First-principles data

Ag$_{4}$AlAuCu$_{3}$ in Cm by SG4 (remark: doubtful: it includes the strain energy of another functional's geometry) -> energy of mixing from Ag4Au4Al and Cu4Ag4Al in the Cm structure -6.925 meV/atom